DFT results

Crystal; Space group; Method; Remark; Enthalpy of formation [eV/atom]
CuAg6Sb2; P-62m; r²SCAN; -; 0.16
MgZnSSe; R3m; r²SCAN; -; -1.20
Ga2Al5P4Bi3; R3m; GGA-PBEsol; -; -0.15
Ca2Ir4ZnGe3; P-4m2; r²SCAN; -; -0.66
MoCo2Cu; I4/mmm; TM; -; 0.09
C6H8N3O5Re; P-1; rVV10; -; -0.64
Zr5In2Cd; I4/mmm; r²SCAN; -; -0.25
K2Cd; P6/mmm; SCAN+rVV10; doubtful: it includes the strain energy of another functional's geometry; 0.10
Sr2Ca3Pt2; C2/m; r²SCAN; -; -0.67
La2Pd4Si4ON; P4/mmm; MS1; doubtful: it includes the strain energy of another functional's geometry; -1.11
TaNbPd; P4/nmm; PET-OMat-S (machine-learned potential); -; -0.26
Nb3WMo4; P4/mmm; HSE; -; -0.12